DFT results

Q: What does r2SCAN+rVV10 give for Nd3Te4 (space group I-43d)?
A: The highest mode slope is 3.5 cm-1/GPa, the highest mode Gruneisen parameter is 1.60, the least Gruneisen parameter of modes from 50 cm-1 is 1.0 and the bulk modulus is 59 GPa.

Q: What does r2SCAN meta-GGA give for CdSb$_2$ (space group Pna2$_1$, orthorhombic) (remark: signs depend on the cell's orientation)?
A: The second-harmonic coefficient (d33) is -70.1 pm/V, the second-harmonic coefficient (d32) is -68.7 pm/V and the second-harmonic coefficient (d31) is 59.8 pm/V.